At the LAK on r²SCAN geometries level, an O atom (bonded to 2 In and 1 Ga at 1.83 to 2.15 Å) in amorphous InGaZnO4 (cooled at 3 K/ps) (defect-free, quenched sample 7) (remark: such values missed their lab check; a learned potential made the glass) shows a ¹⁷O NMR quadrupolar coupling parameter C_Q of 4.23 MHz.